First-principles data

r²SCAN on r²SCAN+rVV10 geometries run on α-cristobalite SiO2 (101) with silanol number αOH = 4.9 nm⁻² (single silanols), surface O atom (bonded to H and Si, and to Ga of the adsorbate; donating an H bond to O; 0.1 Å below the adsorbate-free surface's top heavy atom) beside the adsorbed product of the step O-GaMe2* + O3 → O-GaMe(OOOMe)* (earlier: GaMe3 binds at O-H and loses Me as CH4), coverage 0.61 per nm² (remark: the product may have lower forms) finished: Bader charge of O (ground state) = -1.47 e, Bader charge of O (with the core hole, counting its charge) = -1.04 e
optB86b-vdW run on bilayer of GaSe-type GaInS2 (S-In-Ga-S from the bottom) on PtSe2 in AbC AbbA stacking, sites lettered from the bottom, anions in capitals, strained to a common lattice (remark: not checked against measurements) finished: valence band maximum relative to the vacuum above = -5.321 eV, conduction band minimum relative to the vacuum above = -4.287 eV